{"compound": "BiO3RbSr", "space_group": "P63", "system": "temperature: 300", "method": "r2SCAN", "4ph scattering rate Γ_4ph normalised by the total rate for heat-carrying modes at 300 K (BTE with r2SCAN force constants) [%]": 27, "phonon mean free path at 50% cumulative lattice thermal conductivity at 300 K (BTE, r2SCAN) [nm]": 3.3}
{"compound": "LiN2Re", "space_group": "P63/mmc", "system": "temperature: 300", "method": "r2SCAN", "4ph scattering rate Γ_4ph normalised by the total rate for heat-carrying modes at 300 K (BTE with r2SCAN force constants) [%]": 8, "phonon mean free path at 50% cumulative lattice thermal conductivity at 300 K (BTE, r2SCAN) [nm]": 87.4}